Computed values

Na<sub>2</sub>PbSn [R3m] | r2SCAN+rVV10 | crystallographic density D<sub>x</sub> 5.05 g cm⁻³ | ΔE vs. competing phases 80 meV/atom | cohesive energy 2.38 eV per atom | density of states at the Fermi level 0.17 per eV per atom
NaSn [I213] | r²SCAN | crystallographic density D<sub>x</sub> 4.47 g cm⁻³ | ΔE vs. competing phases 21 meV/atom | cohesive energy 2.41 eV per atom
LaThN<sub>2</sub>Br [C2/m] | r2SCAN+rVV10 | crystallographic density D<sub>x</sub> 7.33 g cm⁻³ | ΔE vs. competing phases -56 meV/atom | cohesive energy 6.41 eV per atom
LiScMg<sub>2</sub>Si<sub>2</sub> [P-4m2] | r2SCAN+rVV10 | crystallographic density D<sub>x</sub> 2.08 g cm⁻³ | ΔE vs. competing phases 117 meV/atom | cohesive energy 3.51 eV per atom